DFT results

Within DFT (r2SCAN), Sc on Ta's site in ferroelectric LiTaO3 (space group R3c) is found to have an unpaired electron count at charge +2 of 0.0, an unpaired electron count at charge +1 of 1, an unpaired electron count at charge 0 of 0.0, an unpaired electron count at charge -1 of 1 and an unpaired electron count at charge -2 of 0.0.
Within r²SCAN+rVV10, Feᵢ in tetragonal MgZnSe₂ (space group P4̄m2) (chemically ordered alloy) (remark: a lower state may be missing) is found to have an unpaired electron count at charge +3 of 5, an unpaired electron count at charge +2 of 4, an unpaired electron count at charge +1 of 3, an unpaired electron count at charge 0 of 2, a local magnetic moment on the Fe atom in charge state +3, within its PAW sphere of 3.62 μ_B and a local magnetic moment on the Fe atom in charge state +2, within its PAW sphere of 3.34 μ_B.